Calculated properties

At the HSE06-D3(BJ)//r²SCAN+rVV10 with a ωB97M-V cluster correction level, the etch step (*Si)GeCl3 → *SiCl + GeCl2(g) (GeCl2 leaving; once the site has reacted with 2 HCl) on dimerized Si$_{0.5}$Ge$_{0.5}$(100)-(2×1) with all dimer atoms singly capped by chlorine (site: Ge, initial bonds (Å): Cl 2.15, Cl 2.16, Cl 2.16, Si 2.45, bonds broken: 2.16 and 2.45 Å, cell area: 1.22 nm²) (remark: r2SCAN+rVV10 missed its lab check on desorption; includes the strain of a crowded layer; may include the relief of strain in an etched pit; one random arrangement of the alloy) shows a reaction energy (to the separated products) of 0.09 eV and a desorption energy of the gaseous product of 0.41 eV.